Simulation summary

Pd₂Si in P6̄2m, No. 189, Cl interstitial (Clᵢ), HCl/H₂ atmosphere at 1 bar per gas, in the absence of compound formation | RPBE on rescaled r2SCAN geometries (remark: not checked against measurements) | base-10 logarithm of the solid solubility of chlorine at 100 °C in atoms per matrix atom -50.0 | base-10 logarithm of the solid solubility of chlorine at 400 °C in atoms per matrix atom -30.0 | base-10 logarithm of the solid solubility of chlorine at 800 °C in atoms per matrix atom -20.7
Ni₂Al₃ in P3̄m1, No. 164, Cl interstitial (Clᵢ), HCl/H₂ atmosphere at 1 bar per gas, in the absence of compound formation | RPBE on rescaled r2SCAN geometries (remark: not checked against measurements; the lowest interstitial has a host atom off its site, which may take a high barrier to reach; in the undisturbed crystal it would dissolve less, bind to vacancies much more strongly and perhaps move faster) | base-10 logarithm of the solid solubility of chlorine at 100 °C in atoms per matrix atom -44.3 | base-10 logarithm of the solid solubility of chlorine at 400 °C in atoms per matrix atom -26.5 | base-10 logarithm of the solid solubility of chlorine at 800 °C in atoms per matrix atom -18.1
NbAl₃ in I4/mmm, No. 139, Cl interstitial (Clᵢ), HCl/H₂ atmosphere at 1 bar per gas, in the absence of compound formation | DFT-r2SCAN (remark: not checked against measurements) | base-10 logarithm of the solid solubility of chlorine at 100 °C in atoms per matrix atom -88.0 | base-10 logarithm of the solid solubility of chlorine at 400 °C in atoms per matrix atom -50.8 | base-10 logarithm of the solid solubility of chlorine at 800 °C in atoms per matrix atom -33.4